Calculated properties

| formula | system | functional | remark | result |
|---|---|---|---|---|
| amorphous SiO₂ film surface with an areal OH density of 4.1/nm² | reaction O-H* + HfCl4 → O-HfCl3* + HCl at a full inhibitor layer of 2,2,6,6-tetramethyl-3,5-heptanedione (enol) (bound by Hthd + OH* → C11H19O2* + H2O; 1.4 per nm²), 1.45 nm² supercell | r2SCAN+rVV10 | an unconfirmed saddle; one patch of a glass that a learned potential made; the reference layer relaxed to a lower form; the slab has a lower form | reacting H–Cl bond distance at the saddle point 2.49 Å; reacting Hf–O bond distance at the saddle point 2.07 Å; r_TS(O–H), shortest of 3 reacting contacts 1.00 Å; longest of 3 reacting O–H distances in the TS geometry 3.41 Å; reacting Hf–Cl bond distance at the saddle point 2.55 Å |
| OH-covered Cu₂O(100) (5.6 bridging OH per nm²), a model for native Cu oxide | reaction O-H* + MoCl5 → O-MoCl4* + HCl at a full inhibitor layer of butylphosphonic acid (bound by BuPO3H2 + OH* → PC4H10O3* + H2O; 5.6 per nm²), less one molecule per cell,, 1.43 nm² supercell | r2SCAN+rVV10 | a surface atom is drawn up, over an unknown barrier; an unconfirmed saddle; the reference layer relaxed to a lower form | reacting H–Cl bond distance at the saddle point 1.39 Å; reacting Mo–O bond distance at the saddle point 1.73 Å; reacting O–H bond distance at the saddle point 1.50 Å; reacting Mo–Cl bond distance at the saddle point 4.20 Å |
| amorphous HfO2 with 6.7 OH per nm² | reaction O-H* + HfCl4 → O-HfCl3* + HCl at a full inhibitor layer of trimethoxy(propyl)silane (bound by Si(nPr)(OMe)3 + H* → SiC5H13O2* + CH4O; 2.5 per nm²), less one molecule per cell,, 1.19 nm² cell | r2SCAN+rVV10 | one patch of a glass that a learned potential made | reacting H–Cl bond distance at the saddle point 1.60 Å; reacting Hf–O bond distance at the saddle point 2.07 Å; reacting O–H bond distance at the saddle point 1.14 Å; reacting Hf–Cl bond distance at the saddle point 3.28 Å |
| amorphous Ta2O5 with 4.7 OH per nm² | reaction O-H* + MoCl5 → O-MoCl4* + HCl at a full inhibitor layer of acetylacetone (enol) (bound by Hacac + OH* → C5H7O2* + H2O; 3.1 per nm²), less one molecule per cell,, 1.27 nm² cell | r2SCAN+rVV10 | one patch of a glass that a learned potential made; the slab has a lower form | reacting H–Cl bond distance at the saddle point 1.50 Å; reacting Mo–O bond distance at the saddle point 1.87 Å; reacting O–H bond distance at the saddle point 1.27 Å; reacting Mo–Cl bond distance at the saddle point 2.74 Å |
| amorphous Al₂O₃ film surface with an areal OH density of 7.2/nm² | reaction [C4H10O3Si]H* + MoO2Cl2 → [C4H10O3Si]MoO2Cl* + HCl at a full inhibitor layer of butyltrihydroxysilane (bound by Si(nBu)(OH)3 + OH* → SiC4H11O3* + H2O; 3.6 per nm²), less one molecule per cell,, 1.11 nm² supercell | r2SCAN+rVV10 | an unconfirmed saddle; one patch of a glass that a learned potential made; the reference layer relaxed to a lower form; the slab has a lower form | reacting H–Cl bond distance at the saddle point 1.50 Å; reacting Mo–O bond distance at the saddle point 2.02 Å; reacting O–H bond distance at the saddle point 1.27 Å; reacting Mo–Cl bond distance at the saddle point 2.91 Å |
| bare (100) face of TiN | reaction [C4H9O3P]H* + MoO2Cl2 → [C4H9O3P]MoO2Cl* + HCl at a full inhibitor layer of butylphosphonic acid (bound by BuPO3H2 → PC4H10O3* + ½ H2; 5.6 per nm²), less one molecule per cell,, 1.78 nm² supercell | r2SCAN+rVV10 | - | reacting H–Cl bond distance at the saddle point 1.37 Å; reacting Mo–O bond distance at the saddle point 2.07 Å; reacting O–H bond distance at the saddle point 1.59 Å; reacting Mo–Cl bond distance at the saddle point 2.73 Å |
| amorphous Si3N4 with 4.3 NH2 and 4.3 NH per nm² | reaction N-H* + HfCl4 → N-HfCl3* + HCl at a full inhibitor layer of HCOOH (bound by HCOOH + NH2* → CHO2* + NH3; 4.3 per nm²), 1.16 nm² cell | r2SCAN+rVV10 | one patch of a glass that a learned potential made; the slab has a lower form | reacting H–Cl bond distance at the saddle point 1.40 Å; reacting Hf–N bond distance at the saddle point 2.06 Å; reacting N–H bond distance at the saddle point 1.62 Å; reacting Hf–Cl bond distance at the saddle point 2.79 Å |
| monoclinic ZrO₂(1̄11), hydroxylated (4.5 bridging OH per nm²) | reaction O-H* + MoCl5 → O-MoCl4* + HCl at a full inhibitor layer of butylphosphonic acid (bound by BuPO3H2 + OH* → PC4H10O3* + H2O; 4.5 per nm²), less one molecule per cell,, 1.33 nm² supercell | r2SCAN+rVV10 | an unconfirmed saddle; the reference layer relaxed to a lower form | reacting H–Cl bond distance at the saddle point 1.51 Å; reacting Mo–O bond distance at the saddle point 1.84 Å; reacting O–H bond distance at the saddle point 1.28 Å; reacting Mo–Cl bond distance at the saddle point 2.68 Å |
| amorphous TiO₂ film surface with an areal OH density of 4.1/nm² | reaction O-H* + MoCl5 → O-MoCl4* + HCl at a full inhibitor layer of trimethoxy(propyl)silane (bound by Si(nPr)(OMe)3 + H* → SiC5H13O2* + CH4O; 2.0 per nm²), less one molecule per cell,, 1.46 nm² supercell | r2SCAN+rVV10 | one patch of a glass that a learned potential made | reacting H–Cl bond distance at the saddle point 1.50 Å; reacting Mo–O bond distance at the saddle point 1.90 Å; reacting O–H bond distance at the saddle point 1.27 Å; reacting Mo–Cl bond distance at the saddle point 2.68 Å |